According to HSE, monoclinic Tl3NdSe3 (space group P21/m) (remark: 4f levels left out) has a calculated min. direct gap of 1.91 eV and a bandgap calculated with spin–orbit coupling (SOC) of 1.40 eV.
At the r²SCAN level, orthorhombic CsRbLiPO4 (space group Pnma) shows a volume of 17.3 Å3/atom.
At the r2SCANh level, Mg31Ti8SnN32 (space group P1) shows a bandgap calculated with spin–orbit coupling (SOC) of 1.87 eV, a calculated density of 3.31 g cm⁻³ and an energy relative to competing phases of 63 meV per atom.
According to GGA-PBEsol, tetragonal Ba2La3AsSe2S2 (space group I4/mmm) has a calculated density of 5.67 g cm⁻³, an energy relative to competing phases of 58 meV per atom and a DOS at the Fermi level of 0.35 per eV per atom.